Calculated properties

Compound  Symmetry  Theory  Theoretical band gap [eV]
In(IO3)2(OH)·H2O  P-1  HSE06  5.0
monoclinic SnHgAg2Se2S2  No. 5  HSE06  0.8
orthorhombic HgCl2·H2O  No. 36  HSE06  3.1
hexagonal IrPt3O8  No. 186  HSE06  1.5